{"compound": "PdSbSe", "space_group": "P2_13, #198", "system": "neutral selenium-site vacancy, vs. pure elements, 24 atoms/cell", "method": "r2SCAN meta-GGA", "remark": "doubtful: it includes the strain energy of another functional's geometry", "E_f [eV]": 1.6}
{"compound": "SnCu2Ag(001) surface", "space_group": "Cmcm, #63", "system": "6.6-Å-thick slab", "method": "r2SCAN meta-GGA", "workfunction [eV]": 4.6}
{"compound": "Ga3In2P5", "space_group": "Cm, #8", "measured": "Ga0.6In0.4P (alloy, F-43m): band gap = 1.85 eV (approximate, 30-35 nm film made by In ion implantation into GaP(111) and annealing)", "method": "HSE06@PBE", "calculated minimum direct energy gap [eV]": 1.727}
{"compound": "GeSi15", "space_group": "Cm, #8", "system": "neutral silicon-site vacancy (site 14 of 15), Si-rich environment, 48 atoms per supercell", "method": "LAK", "remark": "doubtful: it includes the strain energy of another functional's geometry", "E_f [eV]": 3.2}
{"compound": "In3PAsSb", "space_group": "Cm, #8", "method": "r2SCAN meta-GGA", "volume [Å³ per atom]": 30}
{"compound": "Ge5SSeTe3(010) surface", "space_group": "Cm, #8", "system": "6.2-Å-thick slab", "method": "DFT (PBE)", "mean distance to the closest neighbouring atom [angstrom]": 2.573, "vertical distance between the film's topmost and bottommost nuclei [angstrom]": 4.186, "minimum interatomic distance [angstrom]": 2.230}
{"compound": "NbSi2C3", "space_group": "P3m1", "method": "PET-MAD-S 1.6 (machine-learned potential)", "modulus of rigidity (Hill average) [GPa]": 118.0, "Hill Young's modulus E_H [GPa]": 296.9, "elastic modulus C11 [GPa]": 399.5, "elastic modulus C12 [GPa]": 87.21, "elastic modulus C13 [GPa]": 104.0, "elastic modulus C33 [GPa]": 450.7}
{"compound": "CdKSb", "space_group": "P4/nmm, #129", "system": "gallium dopant on a cadmium site, on 1 of 8 sublattice sites", "method": "SevenNet-0 (machine-learned potential)", "ΔE_sub [eV]": 0.2}